First-principles data

Calculations on Ge₅SSe₄ in #166 with DFT-PBE yield a mean atomic volume of 22.3 Å3/atom.
Calculations on 2H-SiC (+1.2% uniaxial strain along [1-100]) with DFT-PBEsol yield a length of lattice vector a of 3.103 Å, a length of lattice vector c of 5.045 Å, a density of 3.187 g cm⁻³, an average nearest-neighbor distance ⟨dNN⟩ of 1.888 Å, a minimum first-shell coordination distance d_min of C of 1.888 Å and a longest center-to-vertex distance in the C coordination polyhedron of 1.899 Å. Experiment gives unstrained SiC (2H wurtzite, P63mc) a density of 3.2 g/cm³ (single crystal, X-ray density, X-ray diffraction). Experiment gives unstrained SiC (2H, P63mc) a = 3.076, c = 5.058 Å.
With PET-MAD-S 1.6 (machine-learned potential), we obtain for CuAu-ordered Ga₂PAs a mean atomic volume of 21.5 Å3/atom.
With DFT-PBE, we obtain for Sn2ZnS3 in P3m1 (remark: without LO-TO splitting) a highest Γ-point phonon frequency of 330 cm⁻¹.
With DFT-r2SCAN, we obtain for Co3TlN in Pm-3m (no spin) a mean atomic volume of 11.3 Å3/atom.
Calculations on C14 Laves phase TiFe₂ with DFT-r2SCAN (remark: doubtful) yield a net magnetic moment μ of 1.01 μB per atom.
Calculations on PbCdSSe in R3m (+2% biaxial strain in the (11-20) plane) with DFT-PBEsol yield an E_strain of 5.239 meV per atom and a mean biaxial stress (tension positive) of 1.823 GPa.
Calculations on intermetallic Ga₃Li in #221 (-2.4% biaxial strain in the (111) plane, other dimensions held) with DFT (LDA) (remark: without LO-TO splitting) yield a highest Γ-point phonon frequency of 357 cm⁻¹.